Compound, Space group, Case, Method, Remark, E_f [eV]
CdBe4S3Se2, Cm, "neutral O interstitial, 30-atom cell, from the pure elements", SCAN, doubtful: it includes the strain energy of another functional's geometry, -1.11